Calculated properties

Crystal & Symmetry & System & Theory & Remark & Result \\
\hline
K$_3$N & P6$_3$/mcm, no. 193 & $\mathrm{O_{N}}$ center, 1 in 6 & PBEsol & - & ΔE$_{sub}$ -4.95 eV \\
Sn5S6Se4 & - & As substituting for S (site 2 of 3) in a sheet, 1 in 12 & HSE12 & doubtful & work function 6.59 eV \\
Fe$_2$PdPtTe$_8$ & C2/m, no. 12 & - & SevenNet-0 (machine-learned potential) & - & aggregate shear-wave velocity V$_S$ 1.121 km s⁻¹; Debye characteristic temperature from elastic data 130.0 K \\
ZrMoS2Te2 & Cm & - & MGGAC & - & density of states within about 0.2 eV of the Fermi energy 0.603 states/eV per atom \\
orthorhombic LaS$_2$ & - & - & HSE06 & - & calculated largest spacing between adjacent energy levels near the Fermi level 1.287 eV; calculated occupied-unoccupied gap 1.287 eV \\
Hf$_2$CrN$_3$ (001) surface & Immm, no. 71 & 9.2 Å film & PBEsol+SOC & - & work function 3.59 eV \\
Sc$_4$PdIn$_3$ (110) surface & P4/mmm, no. 123 & 4.6 Å film & HSEsol & - & density of states within about 0.2 eV of the Fermi energy 0.640 states/eV per atom \\
NaLiO$_2$ (11$\bar{2}$0) surface & P6$_3$/mmc, no. 194 & 4.9 Å film & HSE06 & - & calculated min. direct gap 3.531 eV \\
Au$_2$Cu & - & slab cut parallel to the (001) plane, about 11 Å thick, with Pd for the outermost Au & PBEsol & - & density of states within about 0.2 eV of the Fermi energy 0.513 states/eV per atom \\
UNi$_2$P$_2$ & I4/mmm, no. 139 & - & PBEsol & - & magnetic moment 0.33 μB per atom \\
Ag$_2$HgSiSe$_3$Te (010) surface & Cm, no. 8 & 4.2 Å film & HISS+SOC & - & calculated E$_{gap}$ 2.60 eV \\
MgCdZnO$_3$ & P2/m, no. 10 & neutral $\mathrm{V_{Zn}}$ center (site 1 of 2), 24-atom cell, from the pure elements & r2SCAN+D3(BJ) & - & formation enthalpy 4.29 eV \\
CaMnSb$_2$ (100) surface & P4/nmm, no. 129 & 6.4 Å film & PBEsol & not the ground state & E$_{surf}$ 0.79 J/m2 \\
Ba$_4$P$_2$O (110) surface & Cmce, no. 64 & 16.2 Å film & HISS+SOC & - & calculated min. direct gap 1.665 eV \\
VO$_2$ (100) surface & P$\bar{1}$, no. 2 & 4.6 Å film & PBEsol+DMFT & - & largest local d moment surviving at long times in the paramagnet 0.982 μB; largest instantaneous d-shell magnetic moment 1.600 μB \\
LiNi$_2$Cu$_9$ & P$\bar{3}$m1, no. 164 & - & r2SCAN & - & density of states within about 0.4 eV of the Fermi energy 0.412 states/eV per atom; Hill-averaged shear modulus G$_H$ 52.66 GPa; isotropic Young's modulus in the Voigt–Reuss–Hill (VRH) scheme 141.7 GPa; ΔE$_{mix}$ vs. Pm$\bar{3}$m LiCu$_3$ and Pm$\bar{3}$m NiCu$_3$ -18.79 meV/atom; Poisson's ratio (Voigt–Reuss–Hill average) 0.346; longitudinal sound velocity v$_l$ (polycrystalline) 5.105 km s⁻¹ \\
BeZnS$_2$ & - & slab cut parallel to the (010) plane, about 7 Å thick ({110} on the underlying cubic axes), with Te for the outermost S & PBEsol & - & calculated min. direct gap 2.061 eV \\
Sr$_4$Zn$_3$HgO$_8$ & R$\bar{3}$m, no. 166 & - & SG4 & - & ΔE$_{mix}$ vs. R$\bar{3}$m SrZnO$_2$ and R$\bar{3}$m SrHgO$_2$ 6.454 meV/atom \\
FeRh$_4$Si$_2$ (0001) surface & R$\bar{3}$m, no. 166 & 13.3 Å film & HSE06 & - & calculated E$_{gap}$ 0.00 eV \\
BaMg$_2$FeH$_8$ (10$\bar{1}$0) surface & P$\bar{3}$m1, no. 164 & 11.7 Å film & PBEsol & - & E$_{vac}$ − E$_{CBM}$ 2.53 eV \\
MgCdIn4O8 & R3m & neutral In vacancy (4-fold site), 28-atom cell & r2SCAN & - & average outward displacement of the defect's nearest neighbors 0.147 Å; maximum atomic displacement in the host lattice 0.231 Å \\
Nb$_2$W (001) surface & I4/mmm, no. 139 & 19.4 Å film & r2SCAN & - & work function 3.87 eV \\
TlNO$_2$ (10$\bar{1}$0) surface & P3$_1$21, no. 152 & 11.1 Å film & r2SCAN & - & E$_{vac}$ − E$_{CBM}$ 3.59 eV \\
Ti4C2PSe & P-6m2 & neutral P-on-Se antisite, 32-atom cell, from the pure elements & HSE06 & doubtful: it includes the strain energy of another functional's geometry & formation enthalpy 0.41 eV \\
Mg$_2$Rh$_4$SnGe & P4/mmm, no. 123 & neutral $\mathrm{Ge_{Mg}}$ center (14-fold site), 32-atom cell & PBEsol & - & density of states within about 0.4 eV of the Fermi energy 0.448 states/eV per atom \\
In$_2$GaAsSb$_2$ (100) surface & I$\bar{4}$m2, no. 119 & 4.4 Å film & r2SCAN+D3(BJ) & - & ionization potential (IP) 4.95 eV \\
CaNiCuSi$_2$ & I$\bar{4}$m2, no. 119 & - & HSE06 & - & density of states within about 0.4 eV of the Fermi energy 0.370 states/eV per atom \\
half-Heusler TiNiGe & F-43m & (110) surface, 9.9 Å film & MACE-MPA-0 (machine-learned potential) & - & E$_{surf}$ 1.82 J/m2 \\
TiIrSi & Pnma, no. 62 & $\mathrm{W_{Ti}}$ center, 1 in 8 & r2SCAN & - & ΔE$_{sub}$ 1.71 eV \\
CaHf$_4$S$_8$ & R$\bar{3}$m, no. 166 & neutral $\mathrm{V_{Hf}}$ center (site 2 of 2), 26-atom cell, from the pure elements & r2SCAN & - & formation enthalpy 5.74 eV \\
Ba$_2$Pb$_2$Ta$_3$NbO$_{12}$ & I4mm, no. 107 & - & r2SCAN & - & average volume per atom 13.6 Å^3/atom \\
Ba$_2$Pt$_3$PdGa$_4$ & C222, no. 21 & neutral $\mathrm{V_{Ga}}$ center (site 2 of 3), 30-atom cell & r2SCAN & - & density of states within about 0.4 eV of the Fermi energy 0.477 states/eV per atom \\